Calculated properties

Within DFT-r2SCAN, orthorhombic Rh3Mg3Sc in Cmmm, orthorhombic is found to have a mean Bader basin volume (Sc) of 11.6 Å³, a mean Bader basin volume (Mg) of 6.8 Å³ and a mean Bader basin volume (Rh) of 29.8 Å³.